Simulation summary

compound; space group; case; method; remark; electron band mass [m_e]; measured
RbScSe2 (rubidium scandium selenide); R3m, rhombohedral; -; r²SCAN; -; 0.81; -
2H-CuAlO2; -; -; PBEsol; -; 0.69; -
Zn2HfSnO6 (zinc hafnium tin oxide); R3, rhombohedral; periodic 1/1 multilayer; HSE06; -; 0.32; -
Ge1 O4 Ti1; P2_1, monoclinic; periodic 2/2 multilayer; HSE06; doubtful; 1.93; -
NbIrSi; F-43m; -; MS-B86bl; -; 0.22; -
Cs2AuCuSe2 (cesium gold copper selenide); C2/m, monoclinic; -; HSE06; -; 0.49; -
H1 Nb1 S1 Se1; P3m1, trigonal; periodic 3/3 multilayer; r2SCAN+D3(BJ); -; 0.87; -
ordered AlSb0.5As0.5; Cmmm, orthorhombic; periodic 1/1 multilayer; r²SCAN; doubtful; 0.21; -
Al2 As1 P1 Rb2; P2/c, monoclinic; periodic 2/2 multilayer; r²SCAN; -; 0.44; -
CuInBr4 (copper indium bromide); I-4, tetragonal; -; PBEsol; -; 0.34; -
Be4CoAl intermetallic; F-43m, cubic; -; PBEsol; -; 4.54; -
ScHBr2; P63/mmc; -; vdW-DF-C09; -; 1.50; -
Ba1 S1 Se1 Sr2 Te1; P1, triclinic; periodic 1/1 multilayer; mBJ; doubtful; 0.47; -
Ge1 Hg1 Se1; Pmmn, orthorhombic; -; r²SCAN; doubtful: it relaxed to a cell whose proportions differ from the given one's by over 8%; 0.27; -
LaAgCdP2 (lanthanum silver cadmium phosphide); P3m1, trigonal; -; PBEsol; -; 0.34; -
hübnerite (MnWO4); -; -; HSE06; not the ground state; 2.09; -
RbCs2Cu3P2 (rubidium cesium copper phosphide); R-3m, rhombohedral; -; PBEsol; -; 0.52; -
ZrTiGe2O8; P2/c; 2 + 2 superlattice; r²SCAN; -; 4.82; -
As1 Au4 K2 P1; C2, monoclinic; periodic 3/3 multilayer; PBEsol; doubtful: the gap is so narrow that the bands may be inverted; 0.54; -
ordered Si0.5Ge0.5O2; P2_1, monoclinic; periodic 4/4 multilayer; r²SCAN; -; 0.71; -
Mg2 Pb1 Se2 Sn1 Te2; P3m1, trigonal; periodic 2/2 multilayer; PBEsol; -; 0.33; -
NaCuClI; P3m1; -; r²SCAN; -; 0.26; -
RbGaS2 (rubidium gallium sulfide); Ama2, orthorhombic; -; PBEsol; -; 0.34; -
Al2Te3 (aluminum telluride); I4_1md, tetragonal; -; r²SCAN; -; 0.40; -
Mg2ZrTiO6 (magnesium zirconium titanium oxide); R3, rhombohedral; periodic 2/2 multilayer; PBEsol; -; 4.00; -
SrLaCuSTe2; Cmcm; -; PBEsol; -; 0.60; -
Pb3 S1 Se1 Sn1 Te2; Pm, monoclinic; periodic 2/2 multilayer; r²SCAN; doubtful; 0.17; -
RbAlP (rubidium aluminum phosphide); C2/m, monoclinic; -; PBEsol; -; 0.42; -
wurtzite GaN; -; -; r2SCAN+D4; -; 0.18; electron mass 0.2 m_e (wurtzite, 300 K)
SrLiSbTe3; P21/m; -; AM05; -; 0.18; -
As1 Ca1 P1 Rb2 Sr1; Pm, monoclinic; periodic 2/2 multilayer; PBEsol; -; 0.24; -
In2SeS; P2/m; 1 + 1 superlattice; HSE06; -; 0.31; -